Computed values

Hf5CN4 (R-3m) was studied in PET-MAD-S 1.6 (machine-learned potential), where its ΔHf equals -1.78 eV atom⁻¹. Within PET-OMat-S (machine-learned potential), Hf4Si8Ta3V (Pmm2, no. 25) is found to have a ΔHf of -0.35 eV atom⁻¹. Within DFT-PBEsol, Ag5Y (P6/mmm, no. 191) is found to have a ΔHf of -0.12 eV atom⁻¹. Mg3CdF8 (Pmmm) was studied in SevenNet-l3i5+D3(BJ) (machine-learned potential), where its ΔHf equals -3.23 eV atom⁻¹. Within DFT (LDA), Ga6NbV (C2/m, no. 12) is found to have a ΔHf of -0.30 eV atom⁻¹. Within r2SCAN+D3(BJ), β-bismuth(I) iodide (C2/m, no. 12) is found to have a ΔHf of -0.51 eV atom⁻¹. In the lab, it shows a formation enthalpy of -0.289 eV/atom (298 K). Sc2O3 (R-3c) was studied in rSCAN (remark: doubtful: it includes the strain energy of another functional's geometry), where its ΔHf equals -3.87 eV atom⁻¹. In the lab, Sc2O3 (Ia-3) shows a formation enthalpy of -1909.9 kJ/mol (298 K). Co4GdMg (F-43m, no. 216) was studied in DFT-PBEsol (remark: not the ground state), where its ΔHf equals -0.10 eV atom⁻¹. Within PET-OMAD-S (machine-learned potential), Hf3WCN3 (P4mm) is found to have a ΔHf of -1.27 eV atom⁻¹. Within DFT-PBE, Mg3O4Zn (Cmmm, no. 65) is found to have a ΔHf of -2.41 eV atom⁻¹. Within DFT-PBEsol, defect chalcopyrite mercury gallium telluride (I-4, no. 82) is found to have a ΔHf of -0.26 eV atom⁻¹. Within r2SCAN+rVV10, PtS4V (P2/m, no. 10) (remark: doubtful: it includes the strain energy of another functional's geometry) is found to have a ΔHf of -0.71 eV atom⁻¹. AlInPSb (Pm, no. 6) was studied in DFT-PBE (remark: doubtful: it includes the strain energy of another functional's geometry), where its ΔHf equals -0.20 eV atom⁻¹. C5Si3Ti2 (P3m1, no. 156) was studied in MACE-MPA-0 (machine-learned potential), where its ΔHf equals -0.12 eV atom⁻¹. Within vdW-DF2, Re2S3Se (Pm, no. 6) is found to have a ΔHf of -0.45 eV atom⁻¹. HfO6Pb2Ta (Fm-3m, no. 225) was studied in revTPSS (remark: doubtful: it includes the strain energy of another functional's geometry), where its ΔHf equals -2.31 eV atom⁻¹.